ordered Rb1.5Li0.5MnBr4 [P-3m1, No. 164] / HSE06 / highest Mn on-site moment magnitude within atom-centered spheres 4.37 μ_B
Cs2KMn3F12 [C2/c, No. 15] / HSE06 / highest Mn on-site moment magnitude within atom-centered spheres 3.28 μ_B
MgNi3F8 [R-3m, No. 166] / HSE06 / highest Ni on-site moment magnitude within atom-centered spheres 1.76 μ_B
NaMnP2O7 [P21, No. 4] / HSE06 / highest Mn on-site moment magnitude within atom-centered spheres 3.37 μ_B
serpentine Ni3Ge2O5(OH)4 [P31m, No. 157] / HSE06 / highest Ni on-site moment magnitude within atom-centered spheres 1.72 μ_B
Ca2Co2B2P4O16(OH)2·4H2O [P-1, No. 2] / HSE06 / highest Co on-site moment magnitude within atom-centered spheres 2.63 μ_B
RbLa2CoO5 [P4/mbm, No. 127] / HSE06 / highest Co on-site moment magnitude within atom-centered spheres 1.72 μ_B
Cd4CrPaO8 [R3m, No. 160] / HSE06 / highest Cr on-site moment magnitude within atom-centered spheres 2.46 μ_B
Tl2MoBr6 [I4/m, No. 87] / HSE06 / highest Mo on-site moment magnitude within atom-centered spheres 1.50 μ_B
Tl2Co(SeO4)2·6H2O [P21/c] / HSE06 / highest Co on-site moment magnitude within atom-centered spheres 2.65 μ_B
Li4ZnMnO6 [C2, No. 5] / HSE06 / highest Mn on-site moment magnitude within atom-centered spheres 2.55 μ_B / highest O on-site moment magnitude within atom-centered spheres 0.35 μ_B / highest Zn on-site moment magnitude within atom-centered spheres 0.24 μ_B
ScTi4Se8 [C2] / HSE06 / highest Ti on-site moment magnitude within atom-centered spheres 0.77 μ_B